Calculated properties

crystal & symmetry & case & method & remark & surface formation energy [J/m²] \\
\hline
Ca1 Ni1 Si2(001) surface & Cmcm, No. 63 & d_slab = 7.8 Å & DFT-PBEsol & - & 1.39 \\
B2 Ca1 Ir2(010) surface & Fddd, No. 70 & d_slab = 6.9 Å & DFT-HSE06 & doubtful: it includes the strain energy of another functional's geometry & 2.11 \\
Co4Ni3 & P63/m & (0001) surface, 7.9 Å film & MEAM (force field) & - & 1.70 \\
As2 Hg1(11-20) surface & P-3m1, No. 164 & d_slab = 5.5 Å & DFT-HSE06 & doubtful: it includes the strain energy of another functional's geometry & 0.28 \\
Co5 Ni1(10-10) surface & P-62m, No. 189 & d_slab = 7.4 Å & PET-OMat-S (machine-learned potential) & - & 2.61 \\
Br6 Pb1 Rb1 Tl1(11-20) surface & P312, No. 149 & d_slab = 3.8 Å & DFT-HSE06 & - & 0.08 \\
Al5 Co4 V1(110) surface & P4/mmm, No. 123 & d_slab = 7.9 Å & DFT-r2SCAN & - & 2.36 \\
InGa4P4As & R3m & (11-20) surface, 7.9 Å film & SG4 & doubtful: it includes the strain energy of another functional's geometry & 0.70 \\
Cu1 La3(110) surface & P4/mmm, No. 123 & d_slab = 5.1 Å & optB88-vdW & doubtful: it includes the strain energy of another functional's geometry & 0.83 \\
Co5 Ta1(100) surface & Cmmm, No. 65 & d_slab = 7.1 Å & DFT-r2SCAN & - & 2.63 \\
ordered Sr0.5Ca0.5Sn3(10-11) surface & R-3m, No. 166 & d_slab = 11.5 Å & PET-MAD-S 1.6 (machine-learned potential) & - & 0.46 \\
CaAuAs & P-6m2 & (11-20) surface, 6.5 Å film & r2SCAN+rVV10+SOC & doubtful: it includes the strain energy of another functional's geometry & 1.01 \\
Al1 Ca1 Pt2 Sc1(100) surface & I-4m2, No. 119 & d_slab = 12.5 Å & DFT-HSE06 & doubtful: it includes the strain energy of another functional's geometry & 1.16 \\
Hf1 Rh2 Y2(100) surface & P4/mbm, No. 127 & d_slab = 10.4 Å & vdW-DF-cx & doubtful: it includes the strain energy of another functional's geometry & 2.15 \\
Al5 Ta1 Ti4(101) surface & P4/mmm, No. 123 & d_slab = 8.3 Å & MS-PBEl & doubtful: it includes the strain energy of another functional's geometry & 2.15 \\
Ga3 Ir2 Pd1(110) surface & P4/mmm, No. 123 & d_slab = 4.1 Å & DFT-HSE06 & doubtful: it includes the strain energy of another functional's geometry & 1.76 \\
Ca1 Si1 Sr1(110) surface & F-43m, No. 216 & d_slab = 12.9 Å & DFT-PBEsol & - & 0.68 \\
Ba1 O6 V2(010) surface & P2_1/c, No. 14 & d_slab = 7.9 Å & LDA+U & doubtful: it includes the strain energy of another functional's geometry & 0.86 \\
In3 Rh1 Sc3 Sn2(10-10) surface & P-62m, No. 189 & d_slab = 6.3 Å & rev-vdW-DF2 & doubtful: it includes the strain energy of another functional's geometry & 0.86 \\
ZnAs2 & P43212 & (100) surface, 8.0 Å film & DFT-HSE06 & - & 0.77 \\
CoAlF6 & R-3 & (10-10) surface, 7.2 Å film & DFT (LDA) & doubtful: it includes the strain energy of another functional's geometry & 1.16 \\
Cu1 In1 Pd2 Sc4(10-10) surface & R-3m, No. 166 & d_slab = 6.8 Å & MACE-MPA-0 (machine-learned potential) & - & 1.18 \\
Al2 Cu1 Ni1(11-20) surface & R3m, No. 160 & d_slab = 8.2 Å & DFT-HSE06 & doubtful: it includes the strain energy of another functional's geometry & 1.28 \\
YbCuSb2 & P4/nmm & (101) surface, 11.7 Å film & MACE-MPA-0 (machine-learned potential) & - & 0.44 \\
Ca6 Ga1 Zn1(100) surface & I4/mmm, No. 139 & d_slab = 13.1 Å & DFT-r2SCAN & - & 0.60 \\
Hg2SeTe & Pmn21 & (110) surface, 4.0 Å film & PET-OMat-S (machine-learned potential) & - & 0.13 \\
RbSbS2 & P-1 & (001) surface, 11.5 Å film & vdW-DF-cx & doubtful: it includes the strain energy of another functional's geometry & 0.29 \\
Ni1 O4 Ta1(100) surface & I4_1md, No. 109 & d_slab = 9.8 Å & DFT-HSE06 & - & 0.79 \\
In2 Mg6 Zn1(10-10) surface & P-62m, No. 189 & d_slab = 14.0 Å & r2SCAN+rVV10 & - & 0.79 \\
Ca3Al2Ge4 & C2/m & (010) surface, 8.2 Å film & DFT-PBEsol & - & 0.99 \\
WC-type HfS(11-20) surface & - & d_slab = 6.7 Å & MACE-MPA-0 (machine-learned potential) & - & 1.23 \\
TiFe2Al & Fm-3m & (110) surface, 8.1 Å film & DFT-PBEsol & - & 2.72 \\